Computed values

gas-phase abstraction from Ga(CH$_{3}$)$_{3}$ by CF$_{3}$ to form Ga(CH$_{2}$)(CH$_{3}$)$_{2}$ and CHF$_{3}$; transition-state theory with Eckart tunneling on r2SCAN-D4//ωB97X-D3(BJ); log10 k at 100 °C (high-pressure limit, k in cm³ molecule⁻¹ s⁻¹) -15.2; log10 k at 200 °C (high-pressure limit, k in cm³ molecule⁻¹ s⁻¹) -14.9; log10 k at 300 °C (high-pressure limit, k in cm³ molecule⁻¹ s⁻¹) -14.7; log10 k at 400 °C (high-pressure limit, k in cm³ molecule⁻¹ s⁻¹) -14.5
gas-phase conversion of Sn(CH$_{3}$)$_{2}$I$_{2}$ to Sn(CH$_{3}$)I$_{3}$ via protonolysis by HI with release of CH$_{4}$; transition-state theory with Eckart tunneling on PBE0-D3(BJ)//ωB97X-D3(BJ) (remark: the same calculation in ωB97M-V missed its lab check on rates); log10 k at 100 °C (high-pressure limit, k in cm³ molecule⁻¹ s⁻¹) -27.1; log10 k at 200 °C (high-pressure limit, k in cm³ molecule⁻¹ s⁻¹) -24.3; log10 k at 300 °C (high-pressure limit, k in cm³ molecule⁻¹ s⁻¹) -22.5; log10 k at 400 °C (high-pressure limit, k in cm³ molecule⁻¹ s⁻¹) -21.1
the gas-phase protolysis SiH(CH3)3 + CH3SH → Si(CH3)3(SCH3) + H2; transition-state theory with Eckart tunneling on r2SCAN-D4//ωB97X-D3(BJ) (remark: the same calculation in ωB97M-V missed its lab check on rates); log10 k at 100 °C (high-pressure limit, k in cm³ molecule⁻¹ s⁻¹) -36.8; log10 k at 200 °C (high-pressure limit, k in cm³ molecule⁻¹ s⁻¹) -32.0; log10 k at 300 °C (high-pressure limit, k in cm³ molecule⁻¹ s⁻¹) -28.9; log10 k at 400 °C (high-pressure limit, k in cm³ molecule⁻¹ s⁻¹) -26.6
protolytic ligand substitution of AlCl3(g) with CH3C(O)OH(g) that produces Al(CH3C(O)O)Cl2(g) and releases HCl(g); transition-state theory with Eckart tunneling on ωB97M-V//ωB97X-D3(BJ) (remark: this method missed its lab check on rates; overstated, as the saddle lies below the reactants); log10 k at 100 °C (high-pressure limit, k in cm³ molecule⁻¹ s⁻¹) -9.7; log10 k at 200 °C (high-pressure limit, k in cm³ molecule⁻¹ s⁻¹) -10.4; log10 k at 300 °C (high-pressure limit, k in cm³ molecule⁻¹ s⁻¹) -11.0; log10 k at 400 °C (high-pressure limit, k in cm³ molecule⁻¹ s⁻¹) -11.4